At the MACE-MPA-0 (machine-learned potential) level, Ba<sub>2</sub>HfO<sub>4</sub> [I4/mmm, no. 139] (biaxially strained by +1% in the (110) plane, cell otherwise fixed) shows an E<sub>strained</sub> − E<sub>unstrained</sub> of 2.782 meV per atom and a ⟨σ<sub>∥</sub>⟩ (tension positive) of 2.527 GPa.
According to WC, pyrite-type PbO<sub>2</sub> ((001) in-plane biaxial strain of +1%) has an E<sub>strained</sub> − E<sub>unstrained</sub> of 1.474 meV per atom and a ⟨σ<sub>∥</sub>⟩ (tension positive) of 1.759 GPa.